Compound  Space group  Method  Remark  Result
triclinic C7H10AgClN2O4  #2  DFT-HSE06  -  computed least direct gap 4.13 eV; computed band gap with spin-orbit coupling 4.03 eV
hexagonal GdMgPd  #189  DFT-r2SCAN  -  states at the Fermi level per eV per atom of its element (Gd 5d) 1.02; states at the Fermi level per eV per atom of its element (Gd 4f) 0.042; states at the Fermi level per eV per atom of its element (Pd 4d) 0.12
monoclinic C10H18CuN2O8  #14  r2SCAN+rVV10  -  electrons per atom (filled shells, N 2p) 2.9; band centre from the valence band top (filled shells, N 2p) -4.80 eV; electrons per atom (filled shells, H 1s) 0.6; band centre from the valence band top (filled shells, H 1s) -6.07 eV; electrons per atom (filled shells, Cu 3d) 9.2; band centre from the valence band top (filled shells, Cu 3d) -2.08 eV
triclinic C20H32Cl2CuN4O12  #2  r2SCAN+rVV10  -  hole mass (at 7° from [011]) 8.6 m_e
monoclinic C13H8Cu2N2O5  #15  r2SCAN+rVV10 shifted to the HSE06 gap  -  refractive index at long wavelengths 1.78; electronic permittivity 3.17; refractive index at 589 nm 1.83; birefringence at long wavelengths 0.197; birefringence at 589 nm 0.218; Abbe number 20
rhombohedral K4Au7Ge2  #166  DFT-r2SCAN  metallic, and in good metals electrons carry most of the heat  bulk over shear modulus 3.60; longitudinal sound speed 2.81 km/s; transverse sound speed 1.26 km/s; mean sound speed 1.43 km/s; Debye temperature 143 K; minimum lattice thermal conductivity 0.33 W/(m K)
rhombohedral Na3LiZr3Se8  #166  r2SCAN shifted to the HSE06 gap  -  refractive index at long wavelengths 2.84; electronic permittivity 8.06; refractive index at 589 nm 3.22; birefringence at long wavelengths 0.458; birefringence at 589 nm 0.605; onset of direct absorption at 1 per μm 1.27 eV
monoclinic CdHClF2  #11  r2SCAN+rVV10  -  volume 12.3 Å³/atom